Compound  Case  Functional  Remark  Piezoelectric coupling coefficient kt^2 [%]
wurtzite GaN with Sb on 25% of the cation sites  stress-free, one quasi-random Ga36Sb12N48 cell  r2SCAN+rVV10  not checked against measurements; functionals disagree widely  0.2
wurtzite GaN alloyed with Y at 8.33% of the cation sites  (0001) film, +2% biaxial strain, one Ga44Y4N48 SQS  r2SCAN  not checked against measurements  5.3
wurtzite Zn0.67Mg0.33O with Zr on 2.08% of the cation sites and compensating vacancies on 2.08% of the cation sites  stress-free, one quasi-random Zn30Mg16ZrO48 cell  PBEsol  not checked against measurements  18.8
wurtzite AlN with Sc on 16.7% of the cation sites, with the dopants filling whole columns along c  stress-free, Al40Sc8N48 cell  LDA  the same calculation in r2SCAN+rVV10 missed its lab check  14.2
wz-AlN:Mg,V with 33.3% Mg and 16.7% V as percentages of all cation sites  fully relaxed Al24Mg16V8N48 supercell, one special quasi-random structure  LDA  the same calculation in r2SCAN+rVV10 missed its lab check; the gap is narrow, which makes responses unsure; functionals disagree widely  25.6
wurtzite AlN with B on 16.7% of the cation sites  (0001) film at +2% biaxial strain, one quasi-random Al40B8N48 cell  r2SCAN+rVV10  this method missed its lab check  9.4
wurtzite Al0.75Sc0.25N with Ca on 8.33% of the cation sites and Ti on 8.33% of the cation sites  stress-free, one quasi-random Al28Sc12Ti4Ca4N48 cell  PBEsol  the same calculation in r2SCAN+rVV10 missed its lab check  21.5
wurtzite GaN with Zn on 12.5% of the cation sites and W on 4.17% of the cation sites  stress-free, one quasi-random Ga40Zn6W2N48 cell  LDA  not checked against measurements  1.8
wz-AlN:Ca,Si with 16.7% Ca and 16.7% Si as percentages of all cation sites  (0001) film, -1% biaxial strain, one Al32Ca8Si8N48 SQS  PBEsol  the same calculation in r2SCAN+rVV10 missed its lab check; functionals disagree widely  3.2
wurtzite Al0.75Sc0.25N alloyed with In at 8.33% of the cation sites  fully relaxed Al32Sc12In4N48 supercell, one special quasi-random structure  r2SCAN  the same calculation in r2SCAN+rVV10 missed its lab check  12.8
wurtzite AlN with Ca on 33.3% of the cation sites and V on 16.7% of the cation sites  stress-free, one quasi-random Al24Ca16V8N48 cell  PBEsol  the same calculation in r2SCAN+rVV10 missed its lab check  2.9
wurtzite AlN alloyed with Er at 25% of the cation sites  fully relaxed Al36Er12N48 supercell, one special quasi-random structure  PBEsol  the same calculation in r2SCAN+rVV10 missed its lab check  13.3